DFT results

Al2AsSb (P3m1) (at 1.5 GPa) was studied in PET-OMAD-S (machine-learned potential), where its cell volume per atom equals 25.3 Å^3/atom.
Within HSE06, trigonal GaAlNP (P3m1, #156) (uniaxial strain ∥ [0001]: +3%) is found to have a cell volume per atom of 15.7 Å^3/atom.
Within PBEsol, CrFeCoSi (F-43m) is found to have a cell volume per atom of 10.8 Å^3/atom.
orthorhombic La2ZrTaGe2 (Immm, #71) was studied in optB88-vdW, where its cell volume per atom equals 24.4 Å^3/atom.
Within MACE-MPA-0 (machine-learned potential), tetragonal ordered Hf0.5Zr0.5GeO4 (I-4m2, #119) is found to have a cell volume per atom of 12.0 Å^3/atom.
Within LDA, tetragonal K5AgO2Po (P4/mmm, #123) is found to have a cell volume per atom of 28.2 Å^3/atom.
tetragonal Ca8AgAu3 (P422, #89) was studied in PBEsol, where its cell volume per atom equals 28.7 Å^3/atom.
tetragonal LaPt5Al2 (I4/mmm, #139) was studied in SG4, where its cell volume per atom equals 16.2 Å^3/atom.
Within r²SCAN, monoclinic Hg2CdSTe2 (Cm, #8) is found to have a cell volume per atom of 32.0 Å^3/atom.
Sr2ZnIn3 (Cm) was studied in r²SCAN, where its cell volume per atom equals 28.1 Å^3/atom.
Within r²SCAN, hexagonal ZrNi6Si4 (P-6m2, #187) is found to have a cell volume per atom of 12.0 Å^3/atom.
Within PET-OMat-S (machine-learned potential), monoclinic Hg2MgSeTe2 (Cm, #8) is found to have a cell volume per atom of 33.8 Å^3/atom.